Computed values

Calculations on an O atom (bonded to 3 In; 3.08 Å from the defect) at interstitial H (charge +1; as a hydroxyl; nearest metals Ga at 2.5 Å, In at 2.8 Å, In at 2.9 Å, In at 3.0 Å and In at 3.0 Å) in reduced-density amorphous InGaZnO<sub>4</sub> (ρ = 4.75 g cm⁻³) with r2SCAN meta-GGA (remark: not checked against measurements; a learned potential made the glass; includes a lasting rearrangement of the glass; without the cell's charged background, about 0.2 eV higher per unit of positive charge; with the core hole its sign may differ) yield an initial-state O 1s binding-energy shift (relative to its element's mean in the defect-free film) of -0.06 eV and an initial-state O 1s binding-energy shift (relative to the same atom without the defect) of 0.53 eV.